When As₂Hg₃In₃PSe₃ [Cm] is calculated with AM05 (remark: doubtful: it includes the strain energy of another functional's geometry), the energy of mixing from HgInAsSe and HgInPSe in the R3m structure is 0.191 meV/atom.